Calculated properties

Within r²SCAN, potassium calcium titanium oxide (K2CaTiO4) (space group I-4, no. 82) is found to have a net moment of 0.0 μB/atom. Cs3Pd2Ge2Br (space group Cmcm) was studied in r2SCAN+rVV10, where its net moment equals 0.0 μB/atom. rubidium lead bromide (Rb4PbBr6) (space group R-3c, no. 167) was studied in r2SCAN+rVV10, where its net moment equals 0.0 μB/atom. Within r2SCAN+rVV10, AuLiPo (space group P63/mmc, no. 194) is found to have a net moment of 0.0 μB/atom.